DFT results

Si (#227), Si-site Ge impurity at the Frank partial bounding an extrinsic stacking fault, Burgers vector 1/3⟨111⟩, line along ⟨110⟩, fault plane (111), core structure: 5/7 ring, with every atom fourfold, one defect per 15.4 Å of line / HSE06 on r²SCAN geometries (remark: the same calculation in r2SCAN missed its lab check) / dislocation binding energy of the defect with charge 0, positive if attractive 0.14 eV
Rh (#225), Rh-site Cu impurity at the 60° dislocation (b = 1/2⟨110⟩), b = 1/2⟨110⟩, ξ ∥ ⟨110⟩, (111) glide plane, defect repeated periodically every 8.0 Å along the line / PBEsol (remark: the same calculation in r2SCAN missed its lab check in other metals) / binding energy to the dislocation (positive = attractive) 0.39 eV
GaN (#186), Ni interstitial at the a+c mixed threading dislocation core, b = 1/3⟨11-23⟩, line direction [0001], slip plane (11̄00), lowest-energy core found, one defect every 10.4 Å along the line / HSE06 on r²SCAN geometries (remark: the same calculation in r2SCAN missed its lab check in Si; the core shifts or is rebuilt, so it depends on the defects' spacing; may not be converged with the cell's size) / dislocation binding energy of the defect with charge +1, positive if attractive 4.03 eV / dislocation binding energy of the defect with charge +2, positive if attractive 3.86 eV / dislocation binding energy of the defect with charge 0, positive if attractive 4.60 eV
SiC (#186), interstitial Ni at the core of the basal 90° Shockley partial dislocation with C core atoms, 4H polytype, Burgers vector 1/3⟨1-100⟩, line along ⟨11-20⟩, glide plane (0001), core structure: glide set, with the double-period reconstruction, one defect per 12.3 Å of line / dielectric-dependent r²SCAN hybrid on r²SCAN geometries (remark: the same calculation in r2SCAN missed its lab check in Si) / dislocation binding energy of the defect with charge 0, positive if attractive 2.55 eV
W (#229), Mo solute substituting for W at the screw dislocation with Burgers vector 1/2⟨111⟩, Burgers vector b = 1/2⟨111⟩, ξ = ⟨111⟩, linear defect density of 1 per 8.2 Å / PBEsol (remark: the same calculation in r2SCAN missed its lab check) / binding energy to the dislocation (positive = attractive) 0.05 eV
Ta (Im-3m), W on Ta's site at the 1/2⟨111⟩ screw dislocation, Burgers vector 1/2⟨111⟩, line along ⟨111⟩, one defect per 8.5 Å of line / RPBE on PBEsol geometries (remark: the same calculation in r2SCAN missed its lab check; only the best place tried, as it's hardly bound or is repelled) / binding energy to the dislocation (positive = attractive) 0.00 eV
Mo (#229), C interstitial at the 1/2⟨111⟩ screw dislocation, Burgers vector b = 1/2⟨111⟩, ξ = ⟨111⟩, linear defect density of 1 per 8.1 Å / PBEsol (remark: the same calculation in r2SCAN missed its lab check in other metals) / binding energy to the dislocation (positive = attractive) 1.40 eV
Ge (#227), phosphorus on the germanium site at the undissociated screw dislocation, Burgers vector 1/2⟨110⟩, line along ⟨110⟩, core structure: glide set, reconstructed with a double period, one defect per 16.1 Å of line / r2SCAN (remark: this method missed its lab check in Si; the clean core has a lower form, which was corrected for) / dislocation binding energy for a Fermi level 0.05 eV above the valence band maximum, positive if attractive 0.19 eV / dislocation binding energy for a Fermi level 0.15 eV above the valence band maximum, positive if attractive 0.19 eV
Ir (Fm-3m), Nb on Ir's site at the 1/2⟨110⟩ edge dislocation, Burgers vector 1/2⟨110⟩, line along ⟨112⟩, glide plane (111), one defect per 9.4 Å of line / r²SCAN on PBEsol geometries (remark: this method missed its lab check in other metals) / binding energy to the dislocation (positive = attractive) 0.73 eV
GaAs (#216), Cu_i at the As-terminated core of the Lomer dislocation, Burgers vector 1/2⟨110⟩, line along ⟨110⟩, glide plane (001), core structure: 5/7 ring, one defect per 16.0 Å of line / r2SCAN (remark: this method missed its lab check in Si; includes the potential of a charged line, which depends on the cell; the crystal between the cell's cores is strongly sheared) / dislocation binding energy for a Fermi level 0.24 eV above the valence band maximum, positive if attractive 0.15 eV / dislocation binding energy for a Fermi level 0.37 eV above the valence band maximum, positive if attractive 0.26 eV
Ru (#194), Sc_Ru at an edge ⟨a⟩ dislocation with a prismatic glide plane, 1/3⟨11-20⟩(11̄00) slip system, line direction ξ = [0001], 1 defect per 8.5 Å of line length / r²SCAN on PBEsol geometries (remark: this method missed its lab check in other metals) / binding energy to the dislocation (positive = attractive) 2.35 eV
Cu (#225), Cu-site Re impurity at the 60° dislocation (b = 1/2⟨110⟩), b = 1/2⟨110⟩, ξ ∥ ⟨110⟩, (111) glide plane, defect repeated periodically every 7.6 Å along the line / RPBE on PBEsol geometries (remark: the same calculation in r2SCAN missed its lab check) / binding energy to the dislocation (positive = attractive) 0.01 eV